{"compound": "the aqueous oxidation of the Si-Ge bond of SiH2(OH)-Ge(GeH3)3 (a cluster model of SiGe) by H2O2", "system": "3 further explicit waters, etchant at 1 mol/L, multistep oxidation", "method": "ωB97M-V/SMD//B3LYP-D4", "remark": "this method missed its lab check", "electronic energy of the exit-channel complex relative to the separated-reactant asymptote [kJ/mol]": -490.4}
{"compound": "Si(NHSiH3)2F-NHSiH3 + N(CH3)4⁺/OH⁻ reaction in water (Si–N cleavage, silicon nitride cluster model)", "system": "associative route in 1 M pre-associated etchant with 3 extra explicit solvent waters", "method": "ωB97M-V/SMD//B3LYP-D4", "remark": "this method missed its lab check", "electronic energy of the exit-channel complex relative to the separated-reactant asymptote [kJ/mol]": -106.9}